Computed values

| Formula | Space group | System | Method | Remark | l = 1 component of the spin population in the atom's PAW sphere [electrons] |
|---|---|---|---|---|---|
| α-alumina | R-3c, No. 167 | tantalum interstitial (Ta_i), charge -1, spin 1, about C1 symmetry, nucleus: O with 4 Al at 1.83 to 1.98 Å, 3.28 Å from the atom with the most spin | hybrid DFT (HSE06) | this charge is never the stable one; the ground state is unsure | 0.011 |